Calculated properties

When orthorhombic palladium lead arsenide Pd3Pb2As (space group Cmc2_1) (r²SCAN geometry, cell setting with c < b < a) is calculated with r²SCAN + Boltzmann transport with a constant mean free path (remark: this method missed its lab check), the normal Hall coefficient at 295 K (low field along a, negative for n-type conduction) is -4.78 ×10⁻¹⁰ m³/C, the 295 K ordinary Hall coeff. (low field, B along b, − for electrons, + for holes) is -3.66 ×10⁻¹⁰ m³/C, the ordinary weak-field Hall coefficient at 295 K with the field along the c axis (negative for electron-like carriers) is -2.13 ×10⁻¹⁰ m³/C and the orientationally averaged weak-field ordinary Hall coefficient at 295 K is -3.52 ×10⁻¹⁰ m³/C.
We ran r²SCAN + spin-orbit coupling + Boltzmann transport with a constant relaxation time on tetragonal Ir-In compound IrIn3 (space group P4_2/mnm) (relaxed using the r2SCAN functional) (remark: the same calculation in r2SCAN missed its lab check on Hall coefficients for a constant mean free path; the mean Hall coefficient's sign depends on the scattering that is assumed) and found that its normal Hall coefficient at 295 K (low field along a, negative for n-type conduction) is -1.31 ×10⁻¹⁰ m³/C, its ordinary weak-field Hall coefficient at 295 K with the field along the c axis (negative for electron-like carriers) is -27.9 ×10⁻¹⁰ m³/C and its orientationally averaged weak-field ordinary Hall coefficient at 295 K is -10.2 ×10⁻¹⁰ m³/C.
When trigonal Ni-Ga compound Ni2Ga3 (space group P-3m1) (relaxed using the r2SCAN functional) is calculated with PBEsol + Boltzmann transport with a constant relaxation time (remark: the same calculation in r2SCAN missed its lab check on Hall coefficients for a constant mean free path), the normal Hall coefficient at 295 K (low field along a, negative for n-type conduction) is 2.54 ×10⁻¹⁰ m³/C, the ordinary weak-field Hall coefficient at 295 K with the field along the c axis (negative for electron-like carriers) is 3.56 ×10⁻¹⁰ m³/C and the orientationally averaged weak-field ordinary Hall coefficient at 295 K is 2.88 ×10⁻¹⁰ m³/C.
When tetragonal hafnium vanadium hydride HfV2H4 (space group I4_1/a) (relaxed using the r2SCAN functional) is calculated with r²SCAN + spin-orbit coupling + Boltzmann transport with a constant relaxation time (remark: the same calculation in r2SCAN missed its lab check on Hall coefficients for a constant mean free path), the normal Hall coefficient at 295 K (low field along a, negative for n-type conduction) is -0.031 ×10⁻¹⁰ m³/C, the ordinary weak-field Hall coefficient at 295 K with the field along the c axis (negative for electron-like carriers) is -1.41 ×10⁻¹⁰ m³/C and the orientationally averaged weak-field ordinary Hall coefficient at 295 K is -0.491 ×10⁻¹⁰ m³/C.
We ran PBEsol + Boltzmann transport with a constant relaxation time on La2Zn17 (space group R-3m) (r2SCAN structure) (remark: the same calculation in r2SCAN missed its lab check on Hall coefficients for a constant mean free path) and found that its normal Hall coefficient at 295 K (low field along a, negative for n-type conduction) is 1.68 ×10⁻¹⁰ m³/C, its ordinary weak-field Hall coefficient at 295 K with the field along the c axis (negative for electron-like carriers) is 4.53 ×10⁻¹⁰ m³/C and its orientationally averaged weak-field ordinary Hall coefficient at 295 K is 2.63 ×10⁻¹⁰ m³/C.
When ZrP2 (space group Pnma) (r2SCAN structure, axes b < a < c) is calculated with LAK + Boltzmann transport with a constant relaxation time (remark: the same calculation in r2SCAN missed its lab check on Hall coefficients for a constant mean free path; the mean Hall coefficient's sign depends on the scattering that is assumed; so anisotropic that a polycrystal's value can lie far from the mean), the normal Hall coefficient at 295 K (low field along a, negative for n-type conduction) is 27.7 ×10⁻¹⁰ m³/C, the 295 K ordinary Hall coeff. (low field, B along b, − for electrons, + for holes) is -20.0 ×10⁻¹⁰ m³/C, the ordinary weak-field Hall coefficient at 295 K with the field along the c axis (negative for electron-like carriers) is 8.41 ×10⁻¹⁰ m³/C and the orientationally averaged weak-field ordinary Hall coefficient at 295 K is 5.38 ×10⁻¹⁰ m³/C.
When rhombohedral thallium molybdenum selenide TlMo6Se8 (space group R-3) (relaxed using the r2SCAN functional) is calculated with LAK + Boltzmann transport with a constant relaxation time (remark: the same calculation in r2SCAN missed its lab check on Hall coefficients for a constant mean free path; a component's sign depends on the scattering that is assumed), the normal Hall coefficient at 295 K (low field along a, negative for n-type conduction) is 7.98 ×10⁻¹⁰ m³/C, the ordinary weak-field Hall coefficient at 295 K with the field along the c axis (negative for electron-like carriers) is 12.6 ×10⁻¹⁰ m³/C and the orientationally averaged weak-field ordinary Hall coefficient at 295 K is 9.51 ×10⁻¹⁰ m³/C.
When AuCu3-type LuPt3 is calculated with RPBE + Boltzmann transport with electron-phonon scattering (remark: the same calculation in r2SCAN missed its lab check on Hall coefficients for a constant mean free path), the ordinary Hall effect (OHE) coefficient at 295 K (weak field, negative for electrons) is 2.75 ×10⁻¹⁰ m³/C and the Hall mobility limited by electron-phonon scattering at T = 295 K is 16 cm2/V·s.
We ran r²SCAN + Boltzmann transport with electron-phonon scattering on tetragonal Sc-Cu compound ScCu2 (space group I4/mmm) (remark: this method missed its lab check on Hall coefficients for a constant mean free path) and found that its normal Hall coefficient at 295 K (low field along a, negative for n-type conduction) is -2.23 ×10⁻¹⁰ m³/C, its ordinary weak-field Hall coefficient at 295 K with the field along the c axis (negative for electron-like carriers) is 1.57 ×10⁻¹⁰ m³/C, its orientationally averaged weak-field ordinary Hall coefficient at 295 K is -0.964 ×10⁻¹⁰ m³/C and its Hall mobility μ_H limited by electron-phonon scattering (T = 295 K, from orientationally averaged quantities) is 7.6 cm2/V·s.
When orthorhombic strontium calcium indium germanide SrCa2In2Ge (space group Cmcm) (r2SCAN-optimized geometry with lattice parameters a < b < c) is calculated with r²SCAN + spin-orbit coupling + Boltzmann transport with a constant relaxation time (remark: the same calculation in r2SCAN missed its lab check on Hall coefficients for a constant mean free path; so anisotropic that a polycrystal's value can lie far from the mean), the normal Hall coefficient at 295 K (low field along a, negative for n-type conduction) is 18.8 ×10⁻¹⁰ m³/C, the 295 K ordinary Hall coeff. (low field, B along b, − for electrons, + for holes) is -4.01 ×10⁻¹⁰ m³/C, the ordinary weak-field Hall coefficient at 295 K with the field along the c axis (negative for electron-like carriers) is -10.4 ×10⁻¹⁰ m³/C and the orientationally averaged weak-field ordinary Hall coefficient at 295 K is 1.47 ×10⁻¹⁰ m³/C.
When Zr2NiP (space group P21/m) (r2SCAN structure, axes b < a < c) is calculated with r²SCAN + spin-orbit coupling + Boltzmann transport with a constant mean free path (remark: the same calculation in r2SCAN missed its lab check; so anisotropic that a polycrystal's value can lie far from the mean), the orientationally averaged weak-field ordinary Hall coefficient at 295 K is 0.200 ×10⁻¹⁰ m³/C.
When tetragonal lanthanum iridium arsenide LaIrAs (space group I4_1md) (relaxed using the r2SCAN functional) is calculated with PBEsol + Boltzmann transport with a constant mean free path (remark: the same calculation in r2SCAN missed its lab check; a component's sign depends on the scattering that is assumed), the normal Hall coefficient at 295 K (low field along a, negative for n-type conduction) is 3.31 ×10⁻¹⁰ m³/C, the ordinary weak-field Hall coefficient at 295 K with the field along the c axis (negative for electron-like carriers) is 0.600 ×10⁻¹⁰ m³/C and the orientationally averaged weak-field ordinary Hall coefficient at 295 K is 2.40 ×10⁻¹⁰ m³/C.
When vanadium aluminium carbide MAX phase (space group P6_3/mmc) is calculated with r²SCAN + Boltzmann transport with electron-phonon scattering (remark: this method missed its lab check on Hall coefficients for a constant mean free path; so anisotropic that a polycrystal's value can lie far from the mean), the normal Hall coefficient at 295 K (low field along a, negative for n-type conduction) is -2.06 ×10⁻¹⁰ m³/C, the ordinary weak-field Hall coefficient at 295 K with the field along the c axis (negative for electron-like carriers) is 0.203 ×10⁻¹⁰ m³/C, the orientationally averaged weak-field ordinary Hall coefficient at 295 K is -1.30 ×10⁻¹⁰ m³/C and the Hall mobility μ_H limited by electron-phonon scattering (T = 295 K, from orientationally averaged quantities) is 7.0 cm2/V·s.
When SrRh6As4 (space group P-6m2) (r2SCAN structure) is calculated with r²SCAN + spin-orbit coupling + Boltzmann transport with a constant relaxation time (remark: the same calculation in r2SCAN missed its lab check on Hall coefficients for a constant mean free path; a component's sign depends on the scattering that is assumed), the normal Hall coefficient at 295 K (low field along a, negative for n-type conduction) is -1.85 ×10⁻¹⁰ m³/C, the ordinary weak-field Hall coefficient at 295 K with the field along the c axis (negative for electron-like carriers) is 1.00 ×10⁻¹⁰ m³/C and the orientationally averaged weak-field ordinary Hall coefficient at 295 K is -0.901 ×10⁻¹⁰ m³/C.
We ran PBEsol + Boltzmann transport with a constant mean free path on monoclinic hafnium nickel phosphide Hf2NiP (space group P2_1/m) (relaxed using the r2SCAN functional, b the shortest axis and c the longest) (remark: the same calculation in r2SCAN missed its lab check; a component's sign depends on the scattering that is assumed; so anisotropic that a polycrystal's value can lie far from the mean) and found that its orientationally averaged weak-field ordinary Hall coefficient at 295 K is 0.883 ×10⁻¹⁰ m³/C.
When ε-NiIn (space group P6/mmm) is calculated with r²SCAN + Boltzmann transport with electron-phonon scattering (remark: this method missed its lab check on Hall coefficients for a constant mean free path; so anisotropic that a polycrystal's value can lie far from the mean), the normal Hall coefficient at 295 K (low field along a, negative for n-type conduction) is 1.19 ×10⁻¹⁰ m³/C, the ordinary weak-field Hall coefficient at 295 K with the field along the c axis (negative for electron-like carriers) is -7.93 ×10⁻¹⁰ m³/C, the orientationally averaged weak-field ordinary Hall coefficient at 295 K is -1.85 ×10⁻¹⁰ m³/C and the Hall mobility μ_H limited by electron-phonon scattering (T = 295 K, from orientationally averaged quantities) is 23 cm2/V·s.
When rock-salt tin antimonide (space group Fm-3m) (relaxed using the r2SCAN functional) is calculated with r²SCAN + spin-orbit coupling + Boltzmann transport with a constant mean free path (remark: the same calculation in r2SCAN missed its lab check; without dispersion, so weakly bound layers or chains may lie too far apart), the ordinary Hall effect (OHE) coefficient at 295 K (weak field, negative for electrons) is -1.42 ×10⁻¹⁰ m³/C.
We ran PBEsol + Boltzmann transport with electron-phonon scattering on face-centered cubic elemental barium (remark: the same calculation in r2SCAN missed its lab check on Hall coefficients for a constant mean free path; the lattice has imaginary phonons at 295 K in one or more functionals) and found that its ordinary Hall effect (OHE) coefficient at 295 K (weak field, negative for electrons) is 13.6 ×10⁻¹⁰ m³/C and its Hall mobility limited by electron-phonon scattering at T = 295 K is 27 cm2/V·s.
We ran PBEsol + Boltzmann transport with a constant mean free path on rhombohedral Na-Sn compound Na5Sn2 (space group R-3m) (relaxed using the r2SCAN functional) (remark: the same calculation in r2SCAN missed its lab check; a component's sign depends on the scattering that is assumed) and found that its normal Hall coefficient at 295 K (low field along a, negative for n-type conduction) is 11.2 ×10⁻¹⁰ m³/C, its ordinary weak-field Hall coefficient at 295 K with the field along the c axis (negative for electron-like carriers) is -1.33 ×10⁻¹⁰ m³/C and its orientationally averaged weak-field ordinary Hall coefficient at 295 K is 7.00 ×10⁻¹⁰ m³/C.
We ran r²SCAN + Boltzmann transport with a constant mean free path on orthorhombic lanthanum nickel phosphide LaNi5P3 (space group Cmcm) (r2SCAN cell and atomic positions, with b > c > a) (remark: this method missed its lab check) and found that its normal Hall coefficient at 295 K (low field along a, negative for n-type conduction) is 1.95 ×10⁻¹⁰ m³/C, its 295 K ordinary Hall coeff. (low field, B along b, − for electrons, + for holes) is 0.475 ×10⁻¹⁰ m³/C, its ordinary weak-field Hall coefficient at 295 K with the field along the c axis (negative for electron-like carriers) is 2.30 ×10⁻¹⁰ m³/C and its orientationally averaged weak-field ordinary Hall coefficient at 295 K is 1.57 ×10⁻¹⁰ m³/C.
We ran LAK + Boltzmann transport with a constant relaxation time on AgBiO3 (space group R-3) (r2SCAN structure) (remark: the same calculation in r2SCAN missed its lab check on Hall coefficients for a constant mean free path; its Fermi surface is small, so slight doping could change this greatly) and found that its normal Hall coefficient at 295 K (low field along a, negative for n-type conduction) is -288 ×10⁻¹⁰ m³/C, its ordinary weak-field Hall coefficient at 295 K with the field along the c axis (negative for electron-like carriers) is -329 ×10⁻¹⁰ m³/C and its orientationally averaged weak-field ordinary Hall coefficient at 295 K is -302 ×10⁻¹⁰ m³/C.
We ran r²SCAN + spin-orbit coupling + Boltzmann transport with a constant mean free path on TiP-type hafnium monophosphide (space group P6_3/mmc) (relaxed using the r2SCAN functional) (remark: the same calculation in r2SCAN missed its lab check) and found that its normal Hall coefficient at 295 K (low field along a, negative for n-type conduction) is -17.5 ×10⁻¹⁰ m³/C, its ordinary weak-field Hall coefficient at 295 K with the field along the c axis (negative for electron-like carriers) is -7.16 ×10⁻¹⁰ m³/C and its orientationally averaged weak-field ordinary Hall coefficient at 295 K is -14.0 ×10⁻¹⁰ m³/C.
When orthorhombic Ca-Mg-Pd compound Ca2MgPd2 (space group Immm) (r2SCAN-optimized geometry with lattice parameters a < b < c) is calculated with r²SCAN + Boltzmann transport with a constant mean free path (remark: this method missed its lab check; the mean Hall coefficient's sign depends on the scattering that is assumed; the bands' parts of the mean Hall coefficient nearly cancel, so unequal scattering could change even its sign), the normal Hall coefficient at 295 K (low field along a, negative for n-type conduction) is 0.817 ×10⁻¹⁰ m³/C, the 295 K ordinary Hall coeff. (low field, B along b, − for electrons, + for holes) is 0.738 ×10⁻¹⁰ m³/C, the ordinary weak-field Hall coefficient at 295 K with the field along the c axis (negative for electron-like carriers) is 0.059 ×10⁻¹⁰ m³/C and the orientationally averaged weak-field ordinary Hall coefficient at 295 K is 0.538 ×10⁻¹⁰ m³/C.
We ran HSE06 + Boltzmann transport with a constant relaxation time on orthorhombic molybdenum cobalt boride Mo2CoB2 (space group Immm) (r2SCAN-optimized geometry with lattice parameters a < b < c) (remark: the same calculation in r2SCAN missed its lab check on Hall coefficients for a constant mean free path) and found that its normal Hall coefficient at 295 K (low field along a, negative for n-type conduction) is 0.660 ×10⁻¹⁰ m³/C, its 295 K ordinary Hall coeff. (low field, B along b, − for electrons, + for holes) is -1.14 ×10⁻¹⁰ m³/C, its ordinary weak-field Hall coefficient at 295 K with the field along the c axis (negative for electron-like carriers) is 2.54 ×10⁻¹⁰ m³/C and its orientationally averaged weak-field ordinary Hall coefficient at 295 K is 0.689 ×10⁻¹⁰ m³/C.
When cubic Li-Pt compound LiPt7 (space group Fm-3m) (relaxed using the r2SCAN functional) is calculated with LAK + Boltzmann transport with a constant mean free path (remark: the same calculation in r2SCAN missed its lab check; the mean Hall coefficient's sign depends on the scattering that is assumed), the ordinary Hall effect (OHE) coefficient at 295 K (weak field, negative for electrons) is 0.214 ×10⁻¹⁰ m³/C.
We ran HSE06 + Boltzmann transport with a constant relaxation time on monoclinic Sr3Ge2N2 (space group P2_1/m) (relaxed using the r2SCAN functional, b the shortest axis and c the longest) (remark: the same calculation in r2SCAN missed its lab check on Hall coefficients for a constant mean free path; so anisotropic that a polycrystal's value can lie far from the mean; numerically unsure, as it hardly conducts in one direction) and found that its orientationally averaged weak-field ordinary Hall coefficient at 295 K is 1.10 ×10⁻¹⁰ m³/C.
We ran HSE06 + Boltzmann transport with a constant relaxation time on CsGa7 (space group R-3m) (r2SCAN structure) (remark: the same calculation in r2SCAN missed its lab check on Hall coefficients for a constant mean free path; a component's sign depends on the scattering that is assumed; so anisotropic that a polycrystal's value can lie far from the mean) and found that its normal Hall coefficient at 295 K (low field along a, negative for n-type conduction) is -44.3 ×10⁻¹⁰ m³/C, its ordinary weak-field Hall coefficient at 295 K with the field along the c axis (negative for electron-like carriers) is 23.8 ×10⁻¹⁰ m³/C and its orientationally averaged weak-field ordinary Hall coefficient at 295 K is -21.6 ×10⁻¹⁰ m³/C.
When tetragonal Ba-Ni-Sn compound BaNiSn3 (space group I4mm) (relaxed using the r2SCAN functional) is calculated with r²SCAN + spin-orbit coupling + Boltzmann transport with a constant relaxation time (remark: the same calculation in r2SCAN missed its lab check on Hall coefficients for a constant mean free path), the normal Hall coefficient at 295 K (low field along a, negative for n-type conduction) is 3.81 ×10⁻¹⁰ m³/C, the ordinary weak-field Hall coefficient at 295 K with the field along the c axis (negative for electron-like carriers) is 4.92 ×10⁻¹⁰ m³/C and the orientationally averaged weak-field ordinary Hall coefficient at 295 K is 4.18 ×10⁻¹⁰ m³/C.
When Ni5Ga3Sn2 (space group Cmcm) (r2SCAN structure, axes a < c < b) is calculated with r²SCAN + spin-orbit coupling + Boltzmann transport with a constant mean free path (remark: the same calculation in r2SCAN missed its lab check; so anisotropic that a polycrystal's value can lie far from the mean), the normal Hall coefficient at 295 K (low field along a, negative for n-type conduction) is 3.17 ×10⁻¹⁰ m³/C, the 295 K ordinary Hall coeff. (low field, B along b, − for electrons, + for holes) is 0.035 ×10⁻¹⁰ m³/C, the ordinary weak-field Hall coefficient at 295 K with the field along the c axis (negative for electron-like carriers) is 0.246 ×10⁻¹⁰ m³/C and the orientationally averaged weak-field ordinary Hall coefficient at 295 K is 1.15 ×10⁻¹⁰ m³/C.
When cubic La-Mg compound LaMg3 (space group Fm-3m) (relaxed using the r2SCAN functional) is calculated with r²SCAN + Boltzmann transport with a constant relaxation time (remark: this method missed its lab check on Hall coefficients for a constant mean free path), the ordinary Hall effect (OHE) coefficient at 295 K (weak field, negative for electrons) is -2.99 ×10⁻¹⁰ m³/C.
When Y4RuCd (space group F-43m) (r2SCAN structure) is calculated with HSE06 + Boltzmann transport with a constant relaxation time (remark: the same calculation in r2SCAN missed its lab check on Hall coefficients for a constant mean free path), the ordinary Hall effect (OHE) coefficient at 295 K (weak field, negative for electrons) is -3.81 ×10⁻¹⁰ m³/C.
We ran LAK + Boltzmann transport with a constant relaxation time on HfPtAl (space group P-62m) (r2SCAN structure) (remark: the same calculation in r2SCAN missed its lab check on Hall coefficients for a constant mean free path; so anisotropic that a polycrystal's value can lie far from the mean) and found that its normal Hall coefficient at 295 K (low field along a, negative for n-type conduction) is 6.36 ×10⁻¹⁰ m³/C, its ordinary weak-field Hall coefficient at 295 K with the field along the c axis (negative for electron-like carriers) is 11.7 ×10⁻¹⁰ m³/C and its orientationally averaged weak-field ordinary Hall coefficient at 295 K is 8.14 ×10⁻¹⁰ m³/C.